DFT results

formula & symmetry & system & method & remark & result \\
\hline
the first transition state in the aqueous cleavage of the Si-Si bond of SiF3-Si(GeH3)3 (a cluster model of SiGe) by water & - & 3 further explicit waters, in pure water, associative path; at this point: Si-O forms and H transfer & ωB97M-V/SMD//B3LYP-D4 & - & Si(central)–Si(leaving) Wiberg index 0.88; IAO charge on the central Si atom 1.70 e; intrinsic atomic orbital (IAO) charge of the departing silicon -0.14 e; bond order (Wiberg) of the nascent Si–O bond 0.25 \\
diamond cubic Si & Fd-3m & Se on Si's site next to Sn on Si's site, net spin 1 μB at charge +1 and 0 μB at charge 0 & HSE06 hybrid DFT & - & ε(0/+) − Ev 0.95 eV; Ec − ε(0/+) 0.19 eV \\
α-cristobalite SiO₂(101) in reconstructed form, with surface NH₂, after adsorption of 4.9 HCl per nm² & - & removal of one surface atom as SiCl4(g), 1.63 nm² cell & r2SCAN+rVV10 & not checked against measurements; an upper bound; the surface is metastable, as it has a lower form & E_rem, lowest value among the sites found, any ligands sourced from the surface 6.82 eV \\
MoO₂Br₂(ads) → MoO₂Br(ads) + Br(ads) on Si-terminated Mo₃Si(110), CH₃-precovered at 7.4 nm⁻² & - & 1.35 nm² cell & optB88-vdW//rev-vdW-DF2 & the same calculation in rev-vdW-DF2 missed its lab check on clean surfaces' barriers; the surface itself rearranges; the layer rearranges into a higher form than its reference, and a lower one may exist; the layer has a lower arrangement that the search missed & activation energy from the adsorbed reactant 0.53 eV \\
amorphous multicomponent oxide with In, Ga and Zn cations in a mole ratio of 5:1:3 & - & O atom (bonded to 3 In and 1 Zn; to 2 In and 2 Zn without the defect; 3.73 Å from the defect) at an O vacancy (charge +2; the missing O was bonded to 1 In, 1 Ga and 1 Zn; nearest metals Ga at 1.8 Å, Zn at 2.1 Å, In at 2.4 Å, Zn at 3.3 Å and In at 3.4 Å) & HSE06 on r2SCAN geometries & such values missed their lab check; a learned potential made the glass & ¹⁷O quadrupolar coupling constant C_Q -1.90 MHz \\
RuTi & Pm-3m & interstitial F, under 1 bar of F2, if no compound forms & r2SCAN meta-GGA & not checked against measurements & log₁₀ solubility of F (F/host atomic ratio) at 100 °C -12.3; log₁₀ solubility of F (F/host atomic ratio) at 400 °C -8.4; log₁₀ solubility of F (F/host atomic ratio) at 800 °C -6.6 \\
hydroxylated m-HfO₂(1̄11) slab with 2.3 singly coordinated and 2.3 bridge-bonded OH groups per nm² of surface & - & C atom (bonded to 3 H and O; C-O 1.43 Å; one of 3 alike) of intact adsorbed Ti(OMe)4, coverage 0.76 per nm² & PBEsol ΔSCF on r2SCAN+rVV10 geometries & not checked against measurements; a bond of the surface opens & core-level C 1s binding-energy shift (relative to C bonded to 3 H and O in gaseous Ti(OMe)4) -0.18 eV \\
aqueous In-N scission with F⁻ as the etching species (InCl₂(H₂O)-NHIn(OH)₂(H₂O) cluster for InN) & - & 3 further explicit waters, etchant at 1 mol/L, a path on which the metal first binds the new group & ωB97M-V/C-PCM//B3LYP-D4 & this method missed its lab check; includes the metal's uptake of water; the metal may hold too few waters; forms with a further bridge, which can be much lower, were left out & G(reactant complex) − G(separated reactants) at 25 °C -69.3 kJ/mol; relative Gibbs energy of TS1 (In-F formation, 25 °C, separated reactants taken as zero) -22.9 kJ/mol; Gibbs energy with respect to the infinitely separated reactants of the intermediate with the bond intact and a new group other than water coordinated to the metal at 25 °C -81.9 kJ/mol; ΔG of TS2 vs. separated reactants (In–N cleavage, 25 °C) -8.8 kJ/mol; Gibbs energy ΔG of the post-reactive complex relative to the reactants at infinite separation (25 °C) -95.2 kJ/mol \\
otherwise H-terminated Ge(110) & - & band of the Ge-H stretch of GeH bonded to three Ge (one mode per cell) beside the reacting site before the step GeH4(g) → GeH3* + H* (at two bonded surface atoms (bare Ge and bare Ge)), 1.4 nm² cell & r2SCAN+rVV10 & not checked against measurements & surface-normal component of the infrared intensity per cell 17 km/mol \\
gaseous PH(NEtMe)2 & - & name: bis(ethylmethylamino)phosphine & ωB97M-V//ωB97X-D3(BJ) & - & N(2p) character of the hole left by vertical ionisation 77 %; H(1s) character of the hole left by vertical ionisation 13 %; C(2p) character of the hole left by vertical ionisation 7 %; root-mean-square radius of the orbital emptied on vertical ionisation 2.1 Å \\
unsupported w-GaN(101̄0) film (P6_3mc, 6 cation layers) & - & 2×1 cell, bare & r2SCAN+rVV10 & not checked against measurements & mean bond length of surface nitrogen with 3 cation neighbours 1.86 Å; average q_Bader of surface N bound to 3 cations -1.54 e; mean bond length of surface nitrogen with 4 cation neighbours 1.94 Å; average q_Bader of surface N bound to 4 cations -1.59 e \\
the sublimation 1/2 Hf2(C6H15NSi)2(NMe2)4(s) → HfC10H27N3Si(g) (C6H15NSi has SMILES CC(C)(C)[Si](C)(C)[N-2]) & - & molecular crystal, space group P21/c, 2 formula units per primitive cell & r2SCAN-D4//rev-vdW-DF2 & the same calculation in rev-vdW-DF2 missed its lab check on differences between like compounds & sublimation enthalpy ΔH_sub at 298 K 344.3 kJ/mol \\
reaction of adsorbed AlH₂ with adsorbed CuI to form adsorbed AlH₂I and an adsorbed copper atom on Al/Cu-terminated θ-CuAl₂(101) & - & - & rev-vdW-DF2 & this method puts whole depositions too far uphill & ΔE_rxn (species adsorbed separately) 0.02 eV \\
rock-salt AlN co-doped with 12.5 at.% Mg and 12.5 at.% Hf (cation basis) & - & stress-free, one quasi-random Al36Mg6Hf6N48 cell & GGA-PBEsol & the same calculation in r2SCAN+rVV10 missed its lab check & relative energy with respect to the wurtzite phase 67.7 meV per formula unit \\
Mo(110)-(2×1)-O (θ = 1/2, 3-fold hollow sites) & - & C atom (in C9H21O3Ti; bonded to H, O and 2 C; one of 3 alike) of reacted Ti(OiPr)4 (split into C9H21O3Ti (on Mo and O) and C3H7O (on Mo)), coverage 0.55 per nm² & RPBE ΔSCF on r2SCAN+rVV10 geometries & its lab check passed, but had no case like this; other products may be lower & binding energy of the C 1s photoemission line (zero at the Fermi level, calibrated using one measured line) 286.05 eV \\
ZnO (P63mc) with Ce on 2.08% of the Zn sites (8.8×10²⁰ cm⁻³) & - & periodic array of neutral dopants, at the undoped r2SCAN lattice, site symmetry m, no spin-orbit coupling & TASK on r2SCAN geometries & not checked against measurements; another form is close in energy, and other methods may prefer it; the relaxation didn't fully converge & mean energy of the minority-spin Ce f level in the conduction band (above the valence band edge) 4.79 eV; bottom of the minority-spin Ce f level in the conduction band (above the valence band edge) 4.36 eV; top of the minority-spin Ce f level in the conduction band (above the valence band edge) 5.46 eV; filling of the minority-spin Ce f level in the conduction band 0.0 %; share on Ce of the minority-spin Ce f level in the conduction band 82 % \\